CH2C adsorbed on the Si-terminated NiSi2(111) surface was studied in RPBE//rev-vdW-DF2 (remark: the same calculation in rev-vdW-DF2 missed its lab check), where its formation energy w.r.t. CH4(g) + H2(g) equals 3.37 eV.
the surface reaction CCHO_ads → HCO_ads + C_ads over Ru(0001) was studied in r2SCAN+rVV10//rev-vdW-DF2 (remark: not checked against measurements), where its Δ_rE for separately adsorbed species equals -0.18 eV.